Calculated properties

AgZn$_{2}$AlTe$_{4}$ [I$\bar{4}$2m]
functional: LDA
theoretical energy gap: 1.1 eV

Cd$_{2}$Ga$_{2}$Sn$_{3}$ [P$\bar{1}$], P-1 order with 50% unlike pairs
functional: PBEsol+D3
theoretical energy gap: 0.0 eV